r2SCAN predicts that a free-standing 0.68 nm thick (112) film of NbAs [I41md] (6 atomic layers, unlike faces with the top one Nb-terminated, with 3.2 Cl atoms/nm² adsorbed in an ordered layer on the top face) (remark: magnetic here, unlike the bulk, perhaps spuriously) has a geometry-optimised interlayer separation (layers 1 and 2 from the top) of 0.148 angstrom, a geometry-optimised interlayer separation (layers 2 and 3 from the top) of 2.014 angstrom and a geometry-optimised interlayer separation (layers 3 and 4 from the top) of 0.372 angstrom.
r2SCAN predicts that an isolated 0.41 nm thick (112) slab of tetragonal Pt2Si [I4/mmm] (2 atomic layers) has a geometry-optimised interlayer separation (layers 1 and 2 from the top) of 1.953 angstrom.